DFT results

With HSE, we obtain for a Ti_Ce center in ceria (CeO2) (Fm-3m, #225) (remark: this method missed its lab check) a most positive stable charge of 4 e and a lowest thermodynamically stable charge state of 0.00 e.

With HSE, we obtain for a Sn_Al center in ordered Ga0.125Al0.875N (Cm, #8) (ordered compound, not a random alloy, Wyckoff site 4b, 4 × N at d_avg = 1.89 Å) (remark: this method missed its lab check) a most positive stable charge of 1 e and a lowest thermodynamically stable charge state of -1 e.

Calculations on a Bi_In center in GaInZnO4 (R3m, #160) with DD-RSH-CAM (remark: a further charge may be stable) yield a most positive stable charge of 2 e and a lowest thermodynamically stable charge state of 0.00 e.

Calculations on interstitial Mg in rhombohedral Sb2Te3 (R-3m) with HSE (remark: a further charge may be stable; a lower state may be missing; this method missed its lab check) yield a most positive stable charge of 2 e and a lowest thermodynamically stable charge state of 0.00 e.

Calculations on a Sb_Se center in cristobalite-like GeSe2 (I-42d, #122) with DD-RSH-CAM (remark: this method missed its lab check) yield a most positive stable charge of 1 e and a lowest thermodynamically stable charge state of -1 e.

With DD-RSH-CAM, we obtain for a Mg_Ti center in macedonite (TiPbO3) (remark: a further charge may be stable) a most positive stable charge of 0.00 e and a lowest thermodynamically stable charge state of -2 e.

Calculations on a S_As center in zinc blende BAs with HSE (remark: a further charge may be stable; this method missed its lab check) yield a most positive stable charge of 1 e and a lowest thermodynamically stable charge state of 0.00 e.

With DD-RSH-CAM, we obtain for Hf on W's site in 2H-WSe2 (P63/mmc) (remark: a lower state may be missing) a most positive stable charge of 0.00 e.

Calculations on a C_i center in InSb-I with DD-RSH-CAM (remark: a lower state may be missing; a further charge may be stable; this method missed its lab check) yield a most positive stable charge of 1 e and a lowest thermodynamically stable charge state of 0.00 e.

With DD-RSH-CAM, we obtain for a Mg_In center in zinc blende InAs (F-43m, #216) (remark: this method missed its lab check) a most positive stable charge of 0.00 e and a lowest thermodynamically stable charge state of -1 e.

Calculations on a Zr_Ga center in zinc blende GaAs (F-43m, #216) with r²SCAN with HSE06 band edges (remark: this method missed its lab check) yield a most positive stable charge of 1 e and a lowest thermodynamically stable charge state of 0.00 e.

Calculations on Te on Ge's site in diamond-cubic Ge (Fd-3m) with DD-RSH-CAM (remark: this method missed its lab check) yield a most positive stable charge of 2 e and a lowest thermodynamically stable charge state of 0.00 e.

Calculations on Sb on Te's site in α-As2Te3 (C2/m) (on the 4i site with 3 As neighbours at a mean 2.82 Å) with DD-RSH-CAM (remark: this method missed its lab check) yield a most positive stable charge of 0.00 e and a lowest thermodynamically stable charge state of -1 e.

With HSE, we obtain for an Al_C center in Si2CN4 (Aea2, #41) (remark: a further charge may be stable; not checked against measurements) a most positive stable charge of 3 e and a lowest thermodynamically stable charge state of -1 e.

Calculations on Al on Zn's site in zinc-blende ZnSe (F-43m) with r²SCAN with HSE06 band edges (remark: this method missed its lab check) yield a most positive stable charge of 1 e and a lowest thermodynamically stable charge state of 0.00 e.

Calculations on a F_i center in 1T-HfS2 (P-3m1, #164) with DD-RSH-CAM (remark: a lower state may be missing; this method missed its lab check) yield a most positive stable charge of 1 e and a lowest thermodynamically stable charge state of -1 e.